Computed values

crystal; symmetry; case; method; remark; cleavage energy [J m⁻²]
α-tin(II) oxide; P4/nmm, #129; isolated sheet, 4 layers; rev-vdW-DF2; -; 0.42
δ-gallium monoselenide; P63mc, #186; isolated sheet, 2 layers; r2SCAN+D3(BJ); -; 0.26
rhombohedral moly disulfide; -; isolated sheet, 1 layer; rev-vdW-DF2; -; 0.51
ordered AlSe0.5S0.5; R3m, #160; isolated sheet, 2 layers; CHGNet 0.3.0+D3(BJ) (machine-learned potential); -; 0.60
HfZrS4; C2/m; sheet, 2 layers; optB88-vdW; -; 0.47
ZrTiN2Cl2; Pmm2, #25; isolated sheet, 1 layer; PBE+D3(BJ); -; 0.26
CdP2SnS6; R-3, #148; isolated sheet, 2 layers; PET-OMAD-S (machine-learned potential); doubtful: it includes the strain energy of another functional's geometry; 0.03
InSb3SeTe5; Pm, #6; isolated sheet, 1 layer; PBE+D3(BJ); -; 0.46
NbSTe; R3m, #160; isolated sheet, 3 layers; PBE+D3(BJ); -; 0.65
BiSb7Te12; R3m, #160; isolated sheet, 2 layers; PET-OMat-S+D3(BJ) (machine-learned potential); -; 0.39
TaSnTe4; P2/m, #10; isolated sheet, 2 layers; PBE+D3(BJ); -; 0.52
HfSSe; P3m1, #156; isolated sheet, 3 layers; LDA; -; 0.32